{"compound": "O vacancy with added 2 H near the interface of amorphous Al2O3 on β-Ga2O3(-201)", "system": "1.1 Å into the β-Ga2O3 from interface 1", "method": "TASK", "remark": "one site in one model; shallow levels aren't counted; the passivant doesn't stay bonded at the defect; includes a wider rearrangement of the stack", "stable charge with the Fermi level at the VBM of β-Ga2O3 [e]": 4, "stable charge with the Fermi level at the CBM of β-Ga2O3 [e]": 2}